Formula	Symmetry	Method	Reflectivity (450 nm) [%]	Reflectivity (550 nm) [%]	Reflectivity (633 nm) [%]	Reflectivity (650 nm) [%]
Pu₃SnC	Pm-3m, no. 221	DFT-r2SCAN	47	47	48	48
LaYNi2	Pmc21	DFT-r2SCAN	55	55	55	55
Mg₄Ag₅	P6₃/mcm, no. 193	DFT-r2SCAN	75	79	77	77
NiAs-type CuSn	P63/mmc	DFT-r2SCAN	78	82	80	79
HfNb₂Ga₄	I4/mmm, no. 139	DFT-r2SCAN	51	45	52	52
AmS	Fm-3m	DFT-r2SCAN	20	26	32	33
Mg₄Pt₇Ge₆	Im-3m, no. 229	DFT-r2SCAN	56	55	56	56
Ni₂Pd₄P₃	Amm2, no. 38	DFT-r2SCAN	44	49	53	53
Ag2ZnBi	P4/mmm	DFT-r2SCAN	76	73	71	73
LaScAgAl	F-43m	DFT-r2SCAN	50	42	49	51
Hf₃Pt₄Zn₂	C2/m, no. 12	DFT-r2SCAN	42	47	53	54
Ti3Mn2Ru	P4/mmm	DFT-r2SCAN	50	51	50	50
Sc₃PtO	Cmcm, no. 63	DFT-r2SCAN	31	48	51	51
SrCdGe	Pnma, no. 62	DFT-r2SCAN	59	56	51	52
Y₄PS₂	C2/m, no. 12	DFT-r2SCAN	29	35	37	38
CaZr2N3	Immm	DFT-r2SCAN	25	21	19	20
Y₂GaSn₂	C2/m, no. 12	DFT-r2SCAN	51	50	50	50
ScZr₂ZnO	P4/mmm, no. 123	DFT-r2SCAN	52	52	50	51
MgAg2Zn	I-4m2	DFT-r2SCAN	77	70	76	77
Zn2Ga2Sn	I4/mmm	DFT-r2SCAN	83	84	83	83
Ca₂Pd₁₇	R-3m, no. 166	DFT-r2SCAN	57	61	65	65
Zr₃AgN	Cmcm, no. 63	DFT-r2SCAN	45	56	56	56
BaMgGa₂Sn₂	P-3m1, no. 164	DFT-r2SCAN	67	67	63	62
Ta₂NbRh	Fm-3m, no. 225	DFT-r2SCAN	66	69	66	63
YTa₆C₃S₆	C2/m, no. 12	DFT-r2SCAN	31	32	33	34
monoclinic 1T'-WTe₂	-	r2SCAN+rVV10	41	37	36	35
TiNiPtIn	F-43m, no. 216	DFT-r2SCAN	50	47	53	52
Sc₂IrPd₃Sn₄	P-4m2, no. 115	DFT-r2SCAN	55	55	58	58
Ba₂PdAuAl₆	R-3m, no. 166	DFT-r2SCAN	55	55	56	55
YMg₅Ag₆	P2/m, no. 10	DFT-r2SCAN	72	76	76	75
In₃Se	Imma, no. 74	r2SCAN+rVV10	57	58	57	57
La₂Pt₃Ge₄Si	P-4m2, no. 115	DFT-r2SCAN	50	52	56	57